formula, symmetry, system, theory, remark, result
rhombohedral Bi2Te3, R-3m, Hf on Bi's site, r²SCAN+rVV10 with HSE06 band edges + a hydrogenic model with r²SCAN's band mass, "spin-orbit coupling matters here, and is left out; less sure for a partly filled d or f shell; this method missed its lab check", (1+/0) charge transition level above the VBM 0.84 eV; (1+/0) charge transition level below the CBM 0.00 eV
GaAlSb2, #115, "cobalt-on-aluminum substitution (Co_Al), atomically ordered alloy", r²SCAN+rVV10 with HSE06 band edges, "spin-orbit coupling matters here, and is left out; less sure for a partly filled d or f shell; this method missed its lab check", (0/1-) charge transition level above the VBM 0.11 eV; (0/1-) charge transition level below the CBM 0.99 eV
ZB GaAs, -, "osmium-on-gallium substitution (Os_Ga), total magnetization (μB): 0 for q = +1, 1 for q = 0", HSE06, -, (1+/0) charge transition level above the VBM 0.75 eV; (1+/0) charge transition level below the CBM 0.60 eV
Si2CN4, #41, interstitial molybdenum atom (Mo_i), r²SCAN with HSE06 band edges, a lower state may be missing; less sure for a partly filled d or f shell; an unsure finite-size correction; the carriers may be the host's own; a charge may not be stable; the host's gap may be too narrow, (2-/3-) charge transition level above the VBM 5.23 eV; (2-/3-) charge transition level below the CBM 0.54 eV
wurtzite GaN, #186, "calcium–gallium complex (Ca_Ga–Ga_i), energetically preferred configuration in each charge state", r2SCAN, one charge would lose its carrier to a band; not checked against measurements, (2+/0) charge transition level above the VBM 2.47 eV; ∂(ε(+2/0) − E_VBM)/∂P 25 meV/GPa; rate of change with pressure of EC − ET for the (+2/0) level 11 meV/GPa
ferroelectric LiNbO3, #161, platinum-on-niobium substitution (Pt_Nb), r²SCAN with HSE06 band edges, "spin-orbit coupling matters here, and is left out; less sure for a partly filled d or f shell; the carriers may be the host's own; a charge may not be stable; the host's gap is unsure", (4+/3+) charge transition level above the VBM 0.52 eV; (4+/3+) charge transition level below the CBM 4.51 eV; (3+/2+) charge transition level above the VBM 0.68 eV; (3+/2+) charge transition level below the CBM 4.35 eV
cubic Y2O3, -, interstitial cobalt atom (Co_i), r²SCAN with HSE06 band edges, a lower state may be missing; less sure for a partly filled d or f shell; an unsure finite-size correction; the carriers may be the host's own; a charge may not be stable; the host's gap may be too narrow, (4+/3+) charge transition level above the VBM 0.32 eV; (4+/3+) charge transition level below the CBM 5.33 eV
In4AsP3, P-43m, "interstitial Au, an ordered alloy", DD-RSH-CAM + a hydrogenic model with r²SCAN's band mass, "a lower state may be missing; spin-orbit coupling matters here, and is left out; less sure for a partly filled d or f shell; this method missed its lab check", (1+/0) charge transition level above the VBM 1.18 eV; (1+/0) charge transition level below the CBM 0.00 eV
m-HfO2, -, "hydrogen–oxygen complex (H_i–O_i), net spin moment: 1 μB for charge -2, 0 μB for charge -3, metastable defect configuration for charge -2", DD-r²SCAN, one charge is never the lowest (negative U); the pair isn't bound at some charges, (2-/3-) charge transition level above the VBM 3.32 eV; (2-/3-) charge transition level below the CBM 3.26 eV
alpha-As2Se3, -, "cadmium-on-arsenic substitution (Cd_As), 4e position, CN = 3 (Se), average neighbour distance 2.42 Å", HSE06, a charge may not be stable; not checked against measurements, (3+/1+) charge transition level above the VBM 0.16 eV; (3+/1+) charge transition level below the CBM 1.88 eV
zinc-blende ZnS, #216, arsenic-on-zinc substitution (As_Zn), r²SCAN with HSE06 band edges, a charge may not be stable; an unsure finite-size correction; the host's gap may be too narrow, (3+/2+) charge transition level above the VBM 0.00 eV; (3+/2+) charge transition level below the CBM 3.37 eV
Al4Sb3As, #215, "interstitial carbon atom (C_i), atomically ordered alloy", r²SCAN+rVV10 with HSE06 band edges, "a lower state may be missing; spin-orbit coupling matters here, and is left out", (1+/0) charge transition level above the VBM 0.38 eV; (1+/0) charge transition level below the CBM 1.04 eV
Ge4SeS3, #2, "antimony-on-sulfur substitution (Sb_S), atomically ordered alloy, substitution at the 2i Wyckoff site, 3 neighbouring Ge atoms, average site–Ge distance 2.44 Å", r²SCAN+rVV10 with HSE06 band edges, this method missed its lab check, (1+/1-) charge transition level above the VBM 0.29 eV; (1+/1-) charge transition level below the CBM 1.32 eV
zinc-blende InP, -, "beryllium–magnesium complex (Be_In–Mg_In), energetically preferred configuration in each charge state", HSE06, the pair may not be bound, (0/2-) charge transition level above the VBM 0.29 eV; ∂(ε(0/-2) − E_VBM)/∂P -52 meV/GPa; rate of change with pressure of EC − ET for the (0/-2) level 141 meV/GPa
diamond cubic Si, #227, sodium on a lattice site (Na_Si), HSE06, a charge may not be stable, (2+/1+) charge transition level above the VBM 0.17 eV; (2+/1+) charge transition level below the CBM 0.97 eV
Al7BN8, #8, "chromium-on-boron substitution (Cr_B), atomically ordered alloy", HSE06, less sure for a partly filled d or f shell; the carriers may be the host's own; a charge may not be stable; the host's gap may be too narrow; this method missed its lab check, (1-/2-) charge transition level above the VBM 4.64 eV; (1-/2-) charge transition level below the CBM 0.40 eV